First-principles data

[HSE06] HfO2/GaN(0001) interface with a nearby oxygen vacancy, 0.8 Å into the amorphous HfO2 from interface 1, the Ga face, (0001), of GaN against HfO2, at a site bonded to 1 Ga + 2 Hf (remark: one site in one model; includes a wider rearrangement of the stack; not converged with the cell's size; a lower structure may be missing; this method missed its lab check): effective correlation energy U_eff at charge state +1 = -0.01 eV
[rev-vdW-DF2] (101) surface of α-cristobalite SiO2 with 4.9 Q³ silanols/nm², band of the O-H stretch of weakly hydrogen-bonded OH bonded to Si (one mode per cell) at the reacting site after the step Zn-O-H* + Hf(NMe2)4 → Zn-O-Hf(NMe2)3* + HNMe2 (earlier: ZnMe2 binds at O-H and loses Me as CH4, then H2O replaces the grafted group's Me with OH, releasing CH4), 1.6 nm² cell (remark: the product may have lower forms): average length of the stretching bonds = 0.985 Å
[rev-vdW-DF2] the reaction ZrCp2Cl2* → Zr(cyclo[CCHCHCHCH])CpCl2* + H* on Si-terminated ZrSi2(021) (axes c < a < b) (remark: this method puts whole depositions too far uphill): energy change of the surface reaction, each species adsorbed on its own = -0.93 eV
[r2SCAN+rVV10//rev-vdW-DF2] chlorine transfer from cyclo[CH(SiCl2)CHCHCHCH]* to the mixed Si–Ti-terminated C54-TiSi2(131) surface (axes a < b < c), giving cyclo[CH(SiCl)CHCHCHCH]* + Cl* (remark: not checked against measurements): energy change of the surface reaction, each species adsorbed on its own = -0.50 eV
[r2SCAN+rVV10 on rescaled PBEsol geometries] cobalt metal [Fm-3m], atomic chlorine adsorbed on the (111) surface, unreconstructed, with the B step (close-packed, with a triangular microfacet), on the vicinal (332) surface with terraces 11.3 Å wide, one Cl per 7.3 Å of step, with Cl at the step, bonded to 2 Co of the step's edge: atomic magnetic moment of chlorine = 0.1 Bohr magnetons
[optB86b-vdW on r2SCAN geometries] titanium carbosilicide [P6_3/mmc], Hf diffusion by exchange with a vacancy, on Si's site, paired with a vacancy of Si (remark: the same calculation in r2SCAN missed its lab check): activation energy of diffusion at a fixed vacancy concentration = 1.04 eV
[LAK] fluorine on the oxygen site in an amorphous HfO2/amorphous SiO2 stack between TiN(001) electrodes with 1.7 excess oxygen atoms per nm², 5.4 Å from the electrode's outer plane at interface 1 (with the amorphous HfO2), in the amorphous HfO2, at a site bonded to 4 Hf, 8.6×10¹³ per cm² (remark: one site in one model; includes another atom's leaving its site; includes a wider rearrangement of the stack; not checked against measurements): formation energy with EF at the electrode Fermi level, relative to F2 and O2 molecules = -0.07 eV
[rev-vdW-DF2] OH on TiN(111) covered by a full layer of F at the positions the next N atoms would take, coverage 1.08 per nm², intact (remark: an idealized termination; at best metastable, as a reacted form is lower in r2SCAN+rVV10; a bond of the surface opens): length of the shortest adsorbate-to-surface O-Ti bond = 2.11 Å